{"compound": "K2SmPuTe4", "space_group": "#10", "method": "r²SCAN+rVV10 shifted to the HSE06 gap", "refractive index at 589 nm nearly normal to the ab plane": 2.46, "index of refraction at 5° to the a-axis for a wavelength of 589 nm": 2.81, "n_b(589 nm)": 2.95}